Computed values

## ferroelectric orthorhombic HfO₂, (Mg_Hf–Hᵢ) defect complex, charge 0, spin 1/2, about C1 symmetry, nucleus: Hf with 7 O at 2.02 to 2.27 Å, 2.27 Å from the atom with the most spin
r²SCAN on HSE06 geometries results
remark: this charge is never the stable one; the electron may be partly the host's own; the isotropic part lacks core polarization
isotropic hyperfine coupling constant of ¹⁷⁷Hf: -14.8 MHz
¹⁷⁷Hf anisotropic hyperfine parameter b (A∥ = a + 2b): -0.49 MHz